DFT results

At the PBEsol level, a single Ru adatom at a B step (with a triangular microfacet), with Sn in every third site of its edge, of Ru(0001) (remark: the same calculation in r2SCAN+rVV10 missed its lab check on metal adatoms; functionals disagree on its spin; the added element's arrangement is assumed) shows an adatom adsorption energy at the lower step edge, referenced to the isolated atom (negative if bound) of -6.789 eV.